crystal, case, theory, remark, log10 of the rate constant of the forward reaction in s⁻¹ (250 °C)
clean (100)-oriented TiN surface, "reaction CHO2* → CHO* + O* at a full inhibitor layer of HCOOH (bound by HCOOH → CHO2* + ½ H2; 5.6 per nm²), in-plane cell area 1.78 nm²", transition-state theory on optB88-vdW//r²SCAN+rVV10, r2SCAN+rVV10 missed its lab check on layers' densities and losses; with estimated vibrations, -8.8